Simulation summary

Formula, Space group, Case, Method, Energy relative to the unstrained structure [meV/atom], "Average in-plane normal stress (+ tensile, − compressive) [GPa]"
InAl4Sb5, #119, "(001) plane strained biaxially by -2.4%, remaining dimensions unchanged", PBEsol, 13.31, -3.102
LiBeAs, P4/nmm, -3% biaxial strain in the (100) plane, LDA, 13.21, -5.420